Calculated properties

| Formula | Symmetry | System | Theory | Remark | Surface energy [J/m2] |
|---|---|---|---|---|---|
| InTe | Fm-3m | (001) surface, 15.7 Å film | PBE | - | 0.2 |
| GaAl2P2As | Imm2 | (100) surface, 11.7 Å film | r²SCAN | doubtful: it includes the strain energy of another functional's geometry | 0.9 |